HgIn2GeAs4 (I-42m), temperature: 300, mass of: Hg, mass: 112.4
functional: Boltzmann equation in r2SCAN+rVV10, with Hg's mass set to 112.4
remark: without scattering by electrons; metallic, and in good metals electrons carry most of the heat; the lattice part leaves out scattering by electrons, so may be too high
κL along b at room temperature (r2SCAN, phonon BTE, modified mass for one element): 4.48 W/mK
κL along c at room temperature (r2SCAN BTE, mass of one atomic species changed): 4.65 W/mK

W5N6 (P63/mcm), temperature: 300, grain: 20, mass of: N, mass: 56.0
functional: Boltzmann equation in r2SCAN, with N's mass set to 56
remark: without scattering by electrons; metallic, and in good metals electrons carry most of the heat; the lattice part leaves out scattering by electrons, so may be too high
κL along b at room temperature (r2SCAN, phonon BTE, modified mass for one element): 25.56 W/mK
κL along c at room temperature (r2SCAN BTE, mass of one atomic species changed): 18.45 W/mK
κl,avg (T = 300 K, grain size 20 nm, BTE/r2SCAN, mass of one species altered): 6.87 W/mK

Ti4GaAlN2 (P-6m2), temperature: 300, mass of: Ga, mass: 27.0
functional: Boltzmann equation in r2SCAN, with Ga's mass set to 27
remark: without scattering by electrons; metallic, and in good metals electrons carry most of the heat; the lattice part leaves out scattering by electrons, so may be too high
κL along b at room temperature (r2SCAN, phonon BTE, modified mass for one element): 32.55 W/mK
κL along c at room temperature (r2SCAN BTE, mass of one atomic species changed): 18.92 W/mK

YbMg2Bi2 (P-3m1), temperature: 300, mass of: Mg, mass: 61.0
functional: Boltzmann equation in r2SCAN, with Mg's mass set to 61
remark: without scattering by electrons
κL along b at room temperature (r2SCAN, phonon BTE, modified mass for one element): 2.57 W/mK
κL along c at room temperature (r2SCAN BTE, mass of one atomic species changed): 3.37 W/mK

GdBiTe (P4/nmm), temperature: 300, grain: 50, mass of: Te, mass: 16.0
functional: Boltzmann equation in r2SCAN, with Te's mass set to 16
remark: without scattering by electrons or spins; metallic, and in good metals electrons carry most of the heat; the lattice part leaves out scattering by electrons, so may be too high
κL along b at room temperature (r2SCAN, phonon BTE, modified mass for one element): 5.85 W/mK
κL along c at room temperature (r2SCAN BTE, mass of one atomic species changed): 1.44 W/mK
κl,avg (T = 300 K, grain size 50 nm, BTE/r2SCAN, mass of one species altered): 3.00 W/mK

Ni2FeSbO6 (R3), temperature: 300, mass of: O, mass: 128.0
functional: Boltzmann equation in r2SCAN, with O's mass set to 128
remark: without scattering by spins
κL along b at room temperature (r2SCAN, phonon BTE, modified mass for one element): 6.41 W/mK
κL along c at room temperature (r2SCAN BTE, mass of one atomic species changed): 6.07 W/mK

perovskite yttrium chromite, temperature: 300, mass of: Cr, mass: 27.0
functional: Boltzmann equation in r2SCAN, with Cr's mass set to 27
remark: without scattering by spins
κL along b at room temperature (r2SCAN, phonon BTE, modified mass for one element): 10.11 W/mK
κL along c at room temperature (r2SCAN BTE, mass of one atomic species changed): 9.91 W/mK

CuMnGaS3 (Cm), temperature: 300, mass of: S, mass: 79.0
functional: Boltzmann equation in r2SCAN, with S's mass set to 79
remark: without scattering by spins
κL along b at room temperature (r2SCAN, phonon BTE, modified mass for one element): 7.41 W/mK
κL along c at room temperature (r2SCAN BTE, mass of one atomic species changed): 6.15 W/mK